First-principles data

Cs₂RbCd₂Cl₇ (space group I4/mmm) by r2SCAN+rVV10 shifted to the HSE06 gap -> direct absorption onset at α = 1 μm⁻¹ 4.49 eV, theoretical optical absorption onset relative to Eg 0.61 eV, direct absorption onset at α = 10 μm⁻¹ 5.99 eV, optical absorption coefficient for vertical transitions at a wavelength of 589 nm 0.00 per μm, limiting efficiency of a 0.5-micrometre-thick solar cell based on the direct absorption spectrum 0.0 %
Pd₅Au₆In (space group Cmmm) by DFT-r2SCAN -> EFG Vzz (In) 4.53 ×10²¹ V/m², asymmetry parameter η of the In EFG tensor 0.26, magnitude of the In quadrupole coupling constant 84.6 MHz, highest nuclear quadrupole resonance frequency of indium 14.0 MHz
Na₃Tm₂ScTe₆ (space group C2/m) by r2SCAN+rVV10 shifted to the HSE06 gap -> long-wavelength limit of the optical refractive index n∞ 2.63, ε_inf 6.92, optical constant n at 589 nm 2.98, long-wavelength birefringence 0.198, birefringence Δn at 589 nm 0.381, direct absorption onset at α = 1 μm⁻¹ 2.48 eV
TaNi₂Te₂Se (space group P2₁/m) by r2SCAN+rVV10 -> resistivity–mean free path product along the worst axis 232 ×10⁻¹⁶ Ω m²
SrCa₂WN₄ (space group Pbca) by DFT-r2SCAN -> mean Bader atomic volume of strontium 19.0 Å3, mean Bader atomic volume of calcium 12.8 Å3, mean Bader atomic volume of tungsten 12.2 Å3, mean Bader atomic volume of nitrogen 19.1 Å3
Sr₂La₂Cu₃FeO₁₀ (space group Pbam) by r2SCAN+U -> volume 12.5 Å3/atom
P₄S₆ (tetraphosphorus hexasulfide) (space group P2₁/m) by r2SCAN+rVV10 -> energy above the convex hull 15 meV atom⁻¹, cohesion energy 3.46 eV per atom, density 2.23 g/cm³
Ba₄LaZr₃O₁₂ (space group Im3̄m) by DFT-r2SCAN -> bare intraband plasma frequency ħω_p 2.08 eV, ħω of the lowest plasmon 1.11 eV, width of the transparent region above the plasmon frequency 3.83 eV, solar absorptance of an opaque sample 82 %, luminous transmittance of a 10 nm thick film 97 %, average interband ε₂ between 800 and 2500 nm 0.57